Computed values

Within r2SCAN, Ru2 Y4 Zn1 (No. 166) is found to have an average Bader volume of Y of 17.3 Å^3, an average Bader volume of Ru of 34.4 Å^3 and an average Bader volume of Zn of 21.3 Å^3.
Within r2SCAN+rVV10 shifted to the HSE06 gap, CdV2O2F8 (P-1) is found to have a n∞ of 1.74, a high-frequency relative permittivity of 3.01, a RI at 589 nm of 1.77, a Δn(λ → ∞) of 0.204, a Δn(589 nm) of 0.216 and a νd of 36.
Br6 Cs1 Mn1 Sm1 (No. 149) was studied in r2SCAN+U+rVV10, where its μ_net without 4f moments equals 5 μB per formula unit and its magnetization excluding 4f moments equals 0.17 T.
Within r2SCAN, VGeSb (P4/nmm) is found to have an imaginary part of the interband dielectric function at 3 eV of 35 and an imaginary part of the interband dielectric function at 5 eV of 17.
Within r2SCAN, Ga3 In3 Sn1 (No. 148) is found to have a mean Bader charge on indium atoms of 0.08 e, a mean Bader charge on gallium atoms of -0.06 e and a mean Bader charge on tin atoms of -0.06 e.
I6 In1 K3 Rb2 (No. 12) was studied in r2SCAN+rVV10 shifted to the HSE06 gap, where its direct absorption edge (α = 1 μm⁻¹) equals 3.79 eV, its calculated energy difference ΔE (absorption onset minus band gap) equals 0.03 eV, its direct absorption edge (α = 10 μm⁻¹) equals 4.23 eV, its direct optical absorption coefficient α at λ = 589 nm equals 0.00 per μm and its ideal solar conversion efficiency of a 0.5 micron thick PV cell without phonon-assisted absorption equals 0.3 %.
K3Ca2BiO6 (C2/m) was studied in r2SCAN, where its E_hull equals 0.0 meV per atom, its atomisation energy per atom equals 4.25 eV per atom, its volumetric mass density equals 4.42 g/cc and its E_form (SOC) equals -2.038 eV per atom.
Au3 La2 Sr1 (No. 123) was studied in r2SCAN, where its nearest-neighbour La–Au distance equals 3.17 Å and its nearest-neighbour Sr–Au distance equals 3.41 Å.
Within r2SCAN, perovskite cadmium metastannate is found to have an elastic stiffness constant C11 of 314 GPa, an elastic stiffness constant C12 of 123 GPa, an elastic stiffness constant C13 of 145 GPa, an elastic stiffness constant C22 of 291 GPa, an elastic stiffness constant C23 of 119 GPa and an elastic stiffness constant C33 of 299 GPa.
Within r2SCAN with spin–orbit coupling, As1 Cl6 Cs2 K1 (No. 225) is found to have a valence-band spin splitting Δv of 0.00 meV, a valence-band spin-splitting coefficient α of 0.00 eV Å, a conduction-band spin splitting of 0.00 meV and a conduction-band spin-splitting coefficient α of 0.00 eV Å.
ZnBeSi2O6 (Ibam) was studied in r2SCAN shifted to the HSE06 gap, where its real part of the refractive index for E ∥ a at 589 nm equals 1.60, its refractive index nb at 589 nm equals 1.56 and its real part of the refractive index for E ∥ c at 589 nm equals 1.56.
Ba1 Ge3 Sr1 (No. 65) was studied in r2SCAN, where its imaginary part of the interband dielectric function at 3 eV equals 12 and its imaginary part of the interband dielectric function at 5 eV equals 6.8.